Calculated properties

## Ti4MnSe8 (space group R-3m)
DFT (r2SCAN) results
net magnetic moment μ: 0.49 μB per atom

## CuPt2IrAl4 (space group Cmmm)
LAK results
remark: doubtful: it includes the strain energy of another functional's geometry
heat of formation: -0.80 eV atom⁻¹

## HfTi3C2N2 (space group R-3m)
DFT (r2SCAN) results
volume per atom: 10.4 Å³ per atom

## rhombohedral perovskite LaGaO3, applied [0001]–[1-100] shear of +1.8%
hybrid DFT (HSE06) results
computed bandgap energy: 5.41 eV
experiment: unstrained LaGaO3 (orthorhombic perovskite, Pnma): band gap 4.4 eV

## Ba2CdAs2 (space group Ibam), on the lattice of Ba2MgAs2
MS0 results
hole conductivity effective mass (directional harmonic mean): 0.508 m₀

## Pt4In3Sn (space group I4/mmm)
DFT (r2SCAN) results
density of states within about 0.2 eV of the Fermi energy: 0.338 states/eV per atom
polycrystalline shear modulus in the Voigt-Reuss-Hill approximation: 11.53 GPa
polycrystalline Young's modulus (Hill): 33.75 GPa
isotropic Poisson ratio (VRH): 0.463
longitudinal sound velocity vl (polycrystalline): 3.410 km/s
shear sound speed (polycrystalline): 0.895 km/s

## Sc2S3 (space group R-3m)
vdW-DF2 results
computed bandgap energy: 1.72 eV
experiment: Sc2S3 (Fddd): band gap 2.8 eV

## Zr3NbMg2C2 (space group P3m1), P3m1 order with 17% unlike pairs
DFT (PBEsol) results
volume per atom: 17.8 Å³ per atom